Compound  Symmetry  Case  Functional  Remark  Result
scandium thallium indium chloride ScTlIn2Cl6  R3  Zn atom occupying a Tl lattice site (ZnTl), on 1 of 4 sublattice sites  DD-r²SCANH  -  calculated gap between filled and empty levels 2.162 eV; net spin moment of the cell 1 μB; largest spin moment on one atom 0.224 μB
Ni6AuAg3InSn  P3m1  -  DFT-HSE06  -  calculated band gap 0.00 eV
Sc5Bi3SbTe  Cm  -  GAM  doubtful: it includes the strain energy of another functional's geometry  energy of formation -0.27 eV per atom
LaAlB2O6  R-3  -  DFT-HSE06  -  lattice constant a 4.792 Å; lattice constant c 15.88 Å
cadmium pyroarsenate  P-1  -  DFT-r2SCAN  -  hole mass (harmonic mean over directions) 1.720 m_e
intermetallic TaWCo4(10-10) surface  P63mc  thickness t = 12.1 Å  r²SCAN+rVV10  -  density of states within about 0.2 eV of the Fermi level 1.297 states/eV per atom
intermetallic Hf2V3Rh  R-3m  neutral Rh-on-vanadium antisite (Rh_V), 24 atoms per supercell  DFT-r2SCAN  -  density of states within about 0.4 eV of the Fermi level 0.833 states/eV per atom
intermetallic Rh3In(100) surface  I4/mmm  thickness t = 3.9 Å  DFT-HSE06  -  density of states within about 0.2 eV of the Fermi level 0.848 states/eV per atom